With r²SCAN, we obtain for Al on Au's site in AuAl2 in Fm-3m a relaxation volume (96-site supercell) of 2.8 Å³ and a Bader charge of the antisite Al atom of -1.59 e.

With r2SCAN+rVV10, we obtain for a vacuum-separated HfO2 (010) slab containing 7 cation planes and constructed from the non-centrosymmetric orthorhombic structure (space group Pca2_1) (bulk P ∥ c, clean slab) (remark: not checked against measurements; the k-mesh can miss a band edge) an ionisation energy (face with the higher vacuum level) of 7.44 eV, an ionisation energy (face with the lower vacuum level) of 7.22 eV, an electron affinity (face with the higher vacuum level) of 3.12 eV, an electron affinity (face with the lower vacuum level) of 2.91 eV and a computed band gap (counting any surface states) of 4.32 eV.

Calculations on the reaction Hf(N(CH3)2)2* + H* → Hf(N(CH3)2)* + HN(CH3)2* on Si-terminated HfSi(210) (axes b < c < a) with harmonic transition-state theory on optB88-vdW//rev-vdW-DF2 (remark: the same calculation in rev-vdW-DF2 missed its lab check on barriers; a lower minimum lies just before the saddle; no saddle was found on the path) yield a log10 of the forward rate constant in s⁻¹ (200 °C, per site at unit coverages) of -1.6, a log10 of the forward rate constant in s⁻¹ (300 °C, per site at unit coverages) of 1.1 and a log10 of the forward rate constant in s⁻¹ (400 °C, per site at unit coverages) of 3.0.

Calculations on Si on N's site next to a vacancy of N in beta-Si3N4 in P63/m (charge +1, spin 1/2, on the N site with 3 Si at a mean 1.73 Å and the N site with 3 Si at a mean 1.74 Å, about C1 symmetry, nucleus: Si with 3 N at 1.73 Å, with the most spin) with HSE (remark: the isotropic part lacks core polarization) yield a principal ²⁹Si hyperfine value (smallest in size) of -401 MHz, a principal ²⁹Si hyperfine value (middle in size) of -403 MHz and a principal ²⁹Si hyperfine value (largest in size) of -506 MHz.